Computed values

DFT (PBEsol) gives a Pt_In center in rock-salt indium monotelluride (1/16 substitution) (remark: doubtful) a substitution energy of 0.27 eV.

hybrid DFT (HSE06) gives Au substituting for Mo in Zn2Mo3O8 in P63mc (1 in 6) (remark: doubtful: the cells may differ in a second way, such as a distortion that only some of them made, so their differences needn't come from the stated change) a substitution energy of 7.19 eV.

PET-OMAD-S (machine-learned potential) gives a Zr_Ti center in Nb₂Ti in I4/mmm, No. 139 (1/9 substitution) a substitution energy of 0.11 eV.

PET-OMat-S (machine-learned potential) predicts that a vanadium dopant on a Mn site in Cu2Sb-type manganese aluminum germanide in P4/nmm, No. 129 (1/8 substitution) has a substitution energy of 0.19 eV.

hybrid DFT (HSE06) gives a Si_Sb center in Mn₂Sb₂Sr in P3̄m1, No. 164 (1/12 substitution) (remark: doubtful: it includes the strain energy of another functional's geometry) a substitution energy of 1.83 eV.

DFT-LDA predicts that Sn substituting for Ni in Ti3NiS6 in P-31c (1 in 4) (remark: doubtful: it includes the strain energy of another functional's geometry) has a substitution energy of 0.60 eV.

DFT (PBEsol) gives a P_N center (next to 3 Nb and 3 Ti) in ordered Zr₀.₅Ti₀.₅NbN₂ in P3m1, No. 156 (1/16 substitution) a substitution energy of 3.25 eV.

PET-OMat-S (machine-learned potential) predicts that an In_Si center in SeSiTh in I4/mmm, No. 139 (1/10 substitution) has a substitution energy of 0.64 eV.

DFT (r2SCAN) predicts that a Ge_C center in C₂CuRb in P4₂/mmc, No. 131 (1/16 substitution) has a substitution energy of 2.30 eV.

DFT (r2SCAN) gives a Ge_Ni center in MgNi₂O₄ in Cmcm, No. 63 (1/12 substitution) a substitution energy of -2.59 eV.

DFT (r2SCAN) gives a Cl_Br center (2-fold site) in Ag₂Br₄Pb in C2/m, No. 12 (1/16 substitution) a substitution energy of -0.21 eV.

r²SCAN+rVV10 gives an Au_Cu center (next to 2 Al, 6 Cu, 2 Ni and 2 Pt) in AlCu₅Ni₂Pt₂ in C2, No. 5 (1/15 substitution) a substitution energy of 0.23 eV.

DFT-LDA gives a Ru_Ge center in germanium disulfide in I4̄2d, No. 122 (1/10 substitution) (remark: doubtful: it includes the strain energy of another functional's geometry) a substitution energy of 1.65 eV.

DFT (PBEsol) predicts that a Hf_Y center (next to 5 P and 1 Se) in P₃SeY₄ in I4/mmm, No. 139 (1/16 substitution) has a substitution energy of 1.25 eV.

DFT (r2SCAN) predicts that a Cu_Mn center in CrMnV₃ in C2/c, No. 15 (1/6 substitution) has a substitution energy of 0.87 eV.

DFT (r2SCAN) gives a Hg_Cu center (site 1 of 2) in enargite-type copper thiophosphate (1/12 substitution) a substitution energy of 1.96 eV.

hybrid DFT (HSE06) predicts that B substituting for C (site 1 of 4) in SnSi5C4Ge2 in Pmm2 (1 in 16) has a substitution energy of -0.61 eV.

SevenNet-0 (machine-learned potential) predicts that Na substituting for Ir in Nb3Ir in Pm-3n (1 in 8) has a substitution energy of 4.66 eV.

N12 predicts that a Pt_Pd center (site 3 of 7) in Cu₃Pd₁₃ in Amm2, No. 38 (1/26 substitution) (remark: doubtful: it includes the strain energy of another functional's geometry) has a substitution energy of -0.12 eV.

hybrid DFT (HSE06) predicts that a Ge_P center (site 1 of 5) in ordered Ta₀.₃₇₅Nb₀.₆₂₅P in P1, No. 1 (1/16 substitution) (remark: doubtful: it includes the strain energy of another functional's geometry) has a substitution energy of 2.07 eV.

DFT (PBEsol) predicts that a Pb_Fe center (next to 8 Fe) in Fe₁₁Si₅ in Pm3̄m, No. 221 (1/22 substitution) has a substitution energy of 3.95 eV.

MACE-MPA-0 (machine-learned potential) predicts that a Cu_Si center (next to 8 Mo and 2 Si) in pentamolybdenum trisilicide in C2/c, No. 15 (1/12 substitution) has a substitution energy of 0.90 eV.

MS0 gives a Zn_Al center in ordered In₀.₂₅Ga₀.₂₅Al₀.₅P in I4̄2m, No. 121 (1/16 substitution) (remark: doubtful: it includes the strain energy of another functional's geometry) a substitution energy of 2.14 eV.

DFT (r2SCAN) predicts that a Si_As center (site 6 of 6) in AlAs₃BGa in Pm, No. 6 (1/24 substitution) has a substitution energy of 1.02 eV.

r²SCAN+D3(BJ)-ATM predicts that an As_Se center (site 6 of 6) in ordered HfS₀.₂₅Se₁.₅Te₀.₂₅ in P3m1, No. 156 (1/24 substitution) has a substitution energy of 2.13 eV.

DFT (PBEsol) predicts that a Sc_Ta center in C₃Ta₂Ti₂ in P1̄, No. 2 (1/8 substitution) has a substitution energy of 0.16 eV.

DFT (PBEsol) gives a Fe_Mn center in Ga₁₂Mn in Im3̄, No. 204 (1/4 substitution) (remark: doubtful) a substitution energy of -0.22 eV.

r²SCAN+D3(BJ) predicts that As substituting for Se (site 1 of 3) in W2SSe3 in Pmm2 (1 in 12) has a substitution energy of 1.68 eV.

DFT (r2SCAN) gives Al substituting for Ni (next to 4 Co, 4 Ir and 4 Ni) in MoIrCo3Ni3 in P-4m2 (1 in 12) (remark: doubtful: it includes the strain energy of another functional's geometry) a substitution energy of -1.55 eV.

hybrid DFT (HSE06) gives a S_C center in dizirconium carbide in C2/m, No. 12 (1/12 substitution) (remark: doubtful: it includes the strain energy of another functional's geometry) a substitution energy of -0.75 eV.

DFT (r2SCAN) gives Lu substituting for La (site 1 of 3) in La5Ru2Ga in Fmmm (1 in 20) a substitution energy of -0.15 eV.

DFT-LDA predicts that a Pd_Cu center (10-fold site) in Al₅Cu₃Ir₂ in C2/m, No. 12 (1/12 substitution) (remark: doubtful: it includes the strain energy of another functional's geometry) has a substitution energy of -0.94 eV.